| Formula | Space group | Method | E$_{form}$ [eV atom⁻¹] |
|---|---|---|---|
| tetragonal Au$_8$Ni | I4/mmm, #139 | DFT-r2SCAN | 0.05 |
| rhombohedral Sn$_2$MgAs$_2$ | R$\bar{3}$m, #166 | r2SCAN+rVV10 | -0.28 |
| RbLaMnS3 | Cmcm | r2SCAN+rVV10 | -1.80 |
| trigonal Ca$_3$P$_2$S$_8$ | P$\bar{3}$m1, #164 | DFT-r2SCAN | -1.21 |
| cubic CoTiLiH$_6$ | F$\bar{4}$3m, #216 | DFT-r2SCAN | -0.28 |
| InPaV2O8 | I-4 | DFT-r2SCAN | -2.76 |
| Ti2I3Cl3 | Amm2 | r2SCAN+U+rVV10 | -1.37 |
| AgMn2S4 | P2/m | DFT-r2SCAN | -0.68 |